Simulation summary

DFT-HSE06 gives oxygen vacancy near the interface of germanium (001) with HfO2 (0.2 Å into the amorphous HfO2 from interface 2, the lower (001) face of Ge against HfO2, at a site bonded to 2 Ge + 1 Hf) (remark: one site in one model; one charge is only metastable; includes a wider rearrangement of the stack; this method missed its lab check) a defect level (0/-1) above EV of germanium of 1.55 eV, a (0/-1) charge transition level below the CBM of Ge of -0.89 eV, a Fermi level above the amorphous HfO2 VBM at which charge states 0 and -1 have equal formation energy of 3.34 eV, a CTL (0/-1) depth below the a-HfO2 CBM of 2.22 eV, a defect level (0/-2) above EV of germanium of 1.18 eV and a (0/-2) charge transition level below the CBM of Ge of -0.51 eV.
HISS predicts that H_i in the interfacial region of GeO2 on Ge(001) (d = 5.0 Å from interface 1 into a-GeO2, bonding: 1 O (q = +1), 1 O (q = -1)) (remark: one site in one model; includes a wider rearrangement of the stack; the H stays a proton, with its electrons on the stack's own atoms; not converged with the cell's size; its depth differs with its charge; the same calculation in HSE06 missed its lab check) has a defect level (+1/-1) above EV of germanium of 0.60 eV.
HISS predicts that a missing Ge atom close to the Al2O3/Ge(001) heterointerface (Al2O3/Ge(001) interface 1 at the upper face of the Ge, 3.3 Å deep in Ge, site with Ge coordination number 4) (remark: one site in one model; the defect moves or rebonds away from this site; its rebonding leaves an atom further out short of a bond; not converged with the cell's size; a charge may be bound only by the small cell; the same calculation in HSE06 missed its lab check) has a defect level (-1/-2) above EV of germanium of 0.79 eV.